{"compound": "α-BH4K", "space_group": "F-43m", "system": "(110) face, film 4.7 angstroms in thickness", "method": "PET-MAD-S 1.6 (machine-learned potential)", "surface energy σ [J m⁻²]": 0.3}